Computed values

GFN1-xTB (tight binding) predicts that Ga2PAs [P3m1] (on the lattice of In2PAs) has a softest optical mode frequency at q = 0 (negative if unstable) of 66.04 cm^-1.

PET-OMat-S (machine-learned potential) predicts that HgCdSSe [Pmm2] has a softest optical mode frequency at q = 0 (negative if unstable) of 29.38 cm^-1.